crystal & space group & theory & result \\
\hline
Ca3Pt & P6322, No. 182 & r2SCAN & share of sunlight that a flat surface absorbs 35 %; plasmonic quality −ε1/ε2 at 633 nm 1.02; reflectance at 633 nm 67 %; transmittance of daylight through a film 10 nm thick 51 %; contrast of the reflectance between polarisations at 633 nm 1 points; mean ε2 of the transitions between bands from 800 to 2500 nm 36.0 \\
CaMg2Pd & Cmcm, No. 63 & r2SCAN & share of sunlight that a flat surface absorbs 24 %; plasmonic quality −ε1/ε2 at 350 nm 0.92; reflectance at 350 nm 55 %; transmittance of daylight through a film 10 nm thick 46 %; contrast of the reflectance between polarisations at 350 nm 15 points; ratio of the second-greatest to the greatest of the three principal plasma energies 0.81 \\
Th6SiP7 & R3, No. 146 & r2SCAN & share of sunlight that a flat surface absorbs 55 %; plasmonic quality −ε1/ε2 at 633 nm 0.00; reflectance at 633 nm 45 %; transmittance of daylight through a film 10 nm thick 28 %; contrast of the reflectance between polarisations at 633 nm 3 points; ratio of the second-greatest to the greatest of the three principal plasma energies 1 \\
SrAu & Pm-3m, No. 221 & r2SCAN & share of sunlight that a flat surface absorbs 37 %; plasmonic quality −ε1/ε2 at 633 nm 0.88; reflectance at 633 nm 56 %; transmittance of daylight through a film 10 nm thick 66 %; contrast of the reflectance between polarisations at 633 nm 0 points; ratio of the second-greatest to the greatest of the three principal plasma energies 1 \\
MgPdGa & Pnma, No. 62 & r2SCAN & share of sunlight that a flat surface absorbs 31 %; plasmonic quality −ε1/ε2 at 633 nm 0.82; reflectance at 633 nm 71 %; transmittance of daylight through a film 10 nm thick 31 % \\
PtBeSi & Pnma, No. 62 & r2SCAN & share of sunlight that a flat surface absorbs 48 %; plasmonic quality −ε1/ε2 at 532 nm 0.00; reflectance at 532 nm 42 %; transmittance of daylight through a film 10 nm thick 34 %; contrast of the reflectance between polarisations at 532 nm 15 points \\
SrLu2Pd3 & P4/mmm, No. 123 & r2SCAN & share of sunlight that a flat surface absorbs 36 %; plasmonic quality −ε1/ε2 at 633 nm 1.04; reflectance at 633 nm 69 %; transmittance of daylight through a film 10 nm thick 47 %; contrast of the reflectance between polarisations at 633 nm 5 points; mean ε2 of the transitions between bands from 800 to 2500 nm 21.6 \\
Mg2Rh5BeB2 & P4/mbm, No. 127 & r2SCAN & share of sunlight that a flat surface absorbs 40 %; plasmonic quality −ε1/ε2 at 633 nm 0.19; reflectance at 633 nm 53 %; transmittance of daylight through a film 10 nm thick 33 %; contrast of the reflectance between polarisations at 633 nm 2 points; ratio of the second-greatest to the greatest of the three principal plasma energies 0.51 \\
Y2PtZn & Fm-3m, No. 225 & r2SCAN & share of sunlight that a flat surface absorbs 40 %; plasmonic quality −ε1/ε2 at 633 nm 0.52; reflectance at 633 nm 51 %; transmittance of daylight through a film 10 nm thick 55 % \\
Pd2Sb & Fm-3m, No. 225 & r2SCAN & share of sunlight that a flat surface absorbs 29 %; plasmonic quality −ε1/ε2 at 800 nm 3.87; reflectance at 800 nm 89 %; transmittance of daylight through a film 10 nm thick 59 %; contrast of the reflectance between polarisations at 800 nm 0 points \\
full-Heusler LuPd2Sn & - & r2SCAN & share of sunlight that a flat surface absorbs 43 %; plasmonic quality −ε1/ε2 at 633 nm 0.46; reflectance at 633 nm 62 %; transmittance of daylight through a film 10 nm thick 34 %; contrast of the reflectance between polarisations at 633 nm 0 points; mean ε2 of the transitions between bands from 800 to 2500 nm 23.0 \\
ScCd3 & P63/mmc, No. 194 & r2SCAN & share of sunlight that a flat surface absorbs 38 %; plasmonic quality −ε1/ε2 at 633 nm 0.36; reflectance at 633 nm 58 %; share of daylight that a film 10 nm thick passes 32 % \\